## MgZn7Se8 in F-43m, interstitial N, an ordered alloy
DD-RSH-CAM results
distance from the N atom to its nearest neighbour, Se (charge +1): 1.72 Å
distance from the N atom to its nearest neighbour, Se (charge 0): 1.83 Å
distance from the N atom to its nearest neighbour, Zn (charge -1): 1.93 Å